Calculated properties

[the study of a defect (r2SCAN+rVV10, against HSE06's band edges)] h-BN in P63/mmc, Mn on B's site: defect's formation energy in mid-gap, under the growth that favours it = 3.88 eV
[the study of a defect (r2SCAN+rVV10, against HSE06's band edges)] BiAsTe3 in P21/m, N on Te's site: defect's formation energy in mid-gap, under the growth that favours it = 2.46 eV
[the study of a defect (r2SCAN, against HSE06's band edges, with one trapped carrier's self-interaction removed)] Ba3Mo2O9 in R-3c, lithium at an interstitial site (Li_{i}): defect's formation energy in mid-gap, under the growth that favours it = 0.22 eV, interstitial's formation energy in mid-gap, from its element = -1.53 eV
[the study of a defect (r2SCAN, against HSE06's band edges)] SiO2 in Cm, vanadium substituting for silicon: defect's formation energy in mid-gap, under the growth that favours it = 1.23 eV
[the study of a defect (r2SCAN, against HSE06's band edges, with one trapped carrier's self-interaction removed)] Mg2PN3 in Cmc21, C on P's site: defect's formation energy in mid-gap, under the growth that favours it = 2.69 eV
[the study of a defect (r2SCAN, against HSE06's band edges)] vysotskite (PdS) in P42/m, interstitial Cu: defect's formation energy in mid-gap, under the growth that favours it = 0.25 eV, interstitial's formation energy in mid-gap, from its element = 0.22 eV
[the study of a defect (r2SCAN, against HSE06's band edges)] ZnGaAsS in R3m, sodium substituting for gallium (NaGa): defect's formation energy in mid-gap, under the growth that favours it = 2.38 eV
[the study of a defect (r2SCAN, against HSE06's band edges)] zinc-blende CdSe in F-43m, phosphorus at an interstitial site (P_{i}): defect's formation energy in mid-gap, under the growth that favours it = 2.51 eV, interstitial's formation energy in mid-gap, from its element = 2.51 eV
[the study of a defect (r2SCAN, against HSE06's band edges)] Hf7SiO16 in P1, manganese substituting for hafnium (MnHf): defect's formation energy in mid-gap, under the growth that favours it = 0.12 eV
[the study of a defect (r2SCAN, against HSE06's band edges)] Ti2Sn3O10 in Cmm2, Rh on Sn's site: defect's formation energy in mid-gap, under the growth that favours it = 0.44 eV
[the study of a defect (r2SCAN+rVV10, against HSE06's band edges)] CdZnSn2Sb4 in I-4, interstitial C: defect's formation energy in mid-gap, under the growth that favours it = 4.50 eV, interstitial's formation energy in mid-gap, from its element = 4.50 eV
[the study of a defect (r2SCAN, against HSE06's band edges)] Zn2Ga2O5 in R3m, magnesium at an interstitial site (Mg_{i}): defect's formation energy in mid-gap, under the growth that favours it = 0.47 eV, interstitial's formation energy in mid-gap, from its element = -2.21 eV
[the study of a defect (r2SCAN+rVV10, against HSE06's band edges)] MgBeSn2As4 in I-4, zinc at an interstitial site (Zn_{i}): defect's formation energy in mid-gap, under the growth that favours it = 2.17 eV, interstitial's formation energy in mid-gap, from its element = 1.64 eV
[the study of a defect (r2SCAN, against HSE06's band edges)] alumotantite (AlTaO4), oxygen self-interstitial (O_{i}): defect's formation energy in mid-gap, under the growth that favours it = 3.82 eV, interstitial's formation energy in mid-gap, from its element = 2.72 eV
[the study of a defect (r2SCAN, against HSE06's band edges)] Be2Si2AsP3 in C2, copper at an interstitial site (Cu_{i}): defect's formation energy in mid-gap, under the growth that favours it = 1.59 eV, interstitial's formation energy in mid-gap, from its element = 1.59 eV
[the study of a defect (r2SCAN, against HSE06's band edges)] Ir3Si5 in P21/c, Hg on Ir's site: defect's formation energy in mid-gap, under the growth that favours it = 3.42 eV